Simulation summary

crystal  space group  system  method  remark  result
ordered Ta0.5Nb0.5C  R-3m  Mo atom occupying a Nb lattice site (MoNb), 1/7 substitution  PBE  -  density of states within about 0.4 eV of the Fermi energy 0.340 states/eV per atom
Co2NiSi6  P-3m1  Sb atom occupying a Si lattice site (SbSi) (next to 1 Co and 3 Ni), 1/24 substitution  PBEsol  -  density of states within about 0.4 eV of the Fermi energy 0.223 states/eV per atom
TiW2TaSi4  Pmm2  -  LDA (VWN)  -  density of states within about 0.4 eV of the Fermi energy 0.483 states/eV per atom
β-MgPd3  Pm-3m  neutral Pd vacancy, 32-atom cell  PBEsol  doubtful  density of states within about 0.4 eV of the Fermi energy 0.796 states/eV per atom
Nb4AlC3  P63/mmc  -  LAK  -  density of states within about 0.4 eV of the Fermi energy 0.310 states/eV per atom
β1-Cu3Al  -  Pt atom occupying a Cu lattice site (PtCu) (next to 4 Al and 4 Cu), 1/24 substitution  r2SCAN  doubtful: the k-mesh, or the interpolation on it, may be too coarse  density of states within about 0.4 eV of the Fermi energy 0.260 states/eV per atom
SnCuPF  P4/mmm  neutral Cu vacancy, 32-atom cell  r2SCAN  -  density of states within about 0.4 eV of the Fermi energy 0.155 states/eV per atom
TaWS2Se2  P3m1  -  PBE+D3(BJ)  -  density of states within about 0.4 eV of the Fermi energy 0.354 states/eV per atom
Ge5C  P-1  neutral C vacancy, 24-atom cell  WC  -  density of states within about 0.4 eV of the Fermi energy 0.190 states/eV per atom
GeSi2C3  Cm  neutral Si vacancy (VSi) (site 1 of 4), 36 atoms/cell  PBEsol  -  density of states within about 0.4 eV of the Fermi energy 0.226 states/eV per atom
Co5PdNi4  P3m1  Fe atom occupying a Ni lattice site (FeNi) (site 2 of 4), with 8.33% iron  PBEsol  -  density of states within about 0.4 eV of the Fermi energy 1.085 states/eV per atom; spin polarization near the Fermi level -62.44 %; net magnetic moment of the simulation cell (spin only) 35.18 μB; highest spin magnetic moment among all atomic sites 2.534 μB
ordered HfTe0.5Se1.5  P-3m1  Nb atom occupying a Hf lattice site (NbHf) (next to 4 Se and 2 Te), with 8.33% niobium  r2SCAN+D3(BJ)  doubtful  density of states within about 0.4 eV of the Fermi energy 0.176 states/eV per atom